Calculated properties

1. MgCd2HgS4 (I-42m, #121): r2SCAN meta-GGA hole eff. mass (directional harmonic avg.) 0.515 m₀, median optical transition energy E_med 6.095 eV
2. NiPt3O8 (P-3m1, #164), +2.25% biaxial strain parallel to (0001): r²SCAN+rVV10 hole eff. mass (directional harmonic avg.) 2.539 m₀, energy difference ΔE with respect to the unstrained lattice 14.50 meV atom⁻¹, average in-plane stress (σ_xx + σ_yy)/2 (tensile > 0) 9.418 GPa
3. BeTe (F-43m, #216), +0.8% biaxial strain parallel to (111): LDA+SOC hole eff. mass (directional harmonic avg.) 0.263 m₀
4. C6H4BrNO (P21/c, #14), at 6 gigapascals: r²SCAN+D3(BJ)-ATM (remark: doubtful) hole eff. mass (directional harmonic avg.) 8.957 m₀
5. hexagonal BN: DFT-LDA (remark: doubtful) hole eff. mass (directional harmonic avg.) 0.920 m₀
6. CB4Cl6O (R3m, #160), under +4.5% shear between [11-20] and [0001]: TASK (remark: doubtful) hole eff. mass (directional harmonic avg.) 5.217 m₀
7. C16H6Cl2N4 (P21/c, #14), at 6 gigapascals: r²SCAN+D3(BJ) hole eff. mass (directional harmonic avg.) 1.670 m₀
8. C10H8Br2F2N2Pd (P-1, #2): HSE06 hybrid DFT (remark: doubtful) hole eff. mass (directional harmonic avg.) 2.235 m₀
9. Ba2GeSe2S2 (P21/m, #11): vdW-DF-cx (remark: doubtful) hole eff. mass (directional harmonic avg.) 0.461 m₀
10. C5N4 (R3c, #161), under +6.75% shear between [1-100] and [11-20]: r²SCAN+D3(BJ) (remark: doubtful) hole eff. mass (directional harmonic avg.) 2.665 m₀
11. C7H8S (P21), +2.4% biaxial strain in the (010) plane: r²SCAN+D3(BJ) hole eff. mass (directional harmonic avg.) 5.252 m₀, energy difference ΔE with respect to the unstrained lattice 0.248 meV atom⁻¹, average in-plane stress (σ_xx + σ_yy)/2 (tensile > 0) 0.134 GPa
12. SrGeN2O8 (C2/m, #12): HSE06 hybrid DFT (remark: doubtful) hole eff. mass (directional harmonic avg.) 1.477 m₀
13. CsTaAs2O8 (C2/m, #12), +1% biaxial strain parallel to (010): HSE06 hybrid DFT (remark: doubtful) hole eff. mass (directional harmonic avg.) 4.174 m₀
14. TaO2 (I41/a, #88): GGA-PBEsol hole eff. mass (directional harmonic avg.) 1.611 m₀, highest phonon frequency at q = 0 for the cell used in the calculation 768.1 1/cm
15. ScHfNO2 (I212121, #24), under biaxial strain of +2% in the (001) plane, other dimensions fixed: mBEEF hole eff. mass (directional harmonic avg.) 0.981 m₀
16. N2O (Pnma, #62): GLLB-SC (remark: doubtful) hole eff. mass (directional harmonic avg.) 3.877 m₀
17. CuSbSeTe (R-3m, #166): mTASK (remark: doubtful) hole eff. mass (directional harmonic avg.) 0.497 m₀
18. Mg2CdZnSe4 (Cm, #8): r2SCAN meta-GGA hole eff. mass (directional harmonic avg.) 0.394 m₀
19. BaSrSn4O6 (Amm2, #38): TASK hole eff. mass (directional harmonic avg.) 0.409 m₀
20. AgBi3S5 (C2/m, #12), +1.5% biaxial strain parallel to (100): GGA-PBEsol (remark: doubtful) hole eff. mass (directional harmonic avg.) 0.554 m₀
21. Cs2LiFeCl6 (Fm-3m): TPSS (remark: not the ground state; doubtful) hole eff. mass (directional harmonic avg.) 1.224 m₀
22. C20H16Br2 (P-1, #2), at 4.5 gigapascals: r²SCAN+D3(BJ)+SOC (remark: doubtful) hole eff. mass (directional harmonic avg.) 2.014 m₀
23. Ba2AuS2Br (R-3m, #166): GGA-PBEsol (remark: doubtful) hole eff. mass (directional harmonic avg.) 2.665 m₀
24. SOI2 (P21/m, #11): DFT-LDA (remark: doubtful) hole eff. mass (directional harmonic avg.) 1.346 m₀, arithmetic mean of the Voigt and Reuss shear moduli 15.83 GPa, aggregate Young's modulus Y (VRH) 39.60 GPa, Hill-averaged Poisson ratio 0.251
25. ZrS2I2 (P-1, #2): rev-vdW-DF2 hole eff. mass (directional harmonic avg.) 1.328 m₀
26. C6H3I3 (P212121), at 6 GPa: mTASK hole eff. mass (directional harmonic avg.) 1.043 m₀
27. SiSn (P3m1, #156), -2.25% biaxial strain parallel to (0001): r2SCAN meta-GGA hole eff. mass (directional harmonic avg.) 0.148 m₀, energy difference ΔE with respect to the unstrained lattice 13.85 meV atom⁻¹, average in-plane stress (σ_xx + σ_yy)/2 (tensile > 0) -3.753 GPa
28. C16H11ClO (P1, #1), under biaxial strain of +1% in the (001) plane, other dimensions fixed: r²SCAN+D3(BJ) hole eff. mass (directional harmonic avg.) 2.786 m₀, energy difference ΔE with respect to the unstrained lattice 0.139 meV atom⁻¹, average in-plane stress (σ_xx + σ_yy)/2 (tensile > 0) 0.236 GPa
29. CO2-III (Cmce), at 4 GPa: PBEsol+D3 hole eff. mass (directional harmonic avg.) 2.071 m₀
30. As4SiS8 (F-43m, #216), at 4.5 gigapascals: TASK hole eff. mass (directional harmonic avg.) 0.564 m₀, median optical transition energy E_med 4.445 eV
31. Cs2Na2NiPdSe4 (Pmm2, #25): AM05+U hole eff. mass (directional harmonic avg.) 0.746 m₀
32. SnS2 (Fd-3m, #227), under +3.6% shear between [001] and [110]: r2SCAN meta-GGA hole eff. mass (directional harmonic avg.) 0.844 m₀, energy difference ΔE with respect to the unstrained lattice 3.713 meV atom⁻¹, τ_shear 1.395 GPa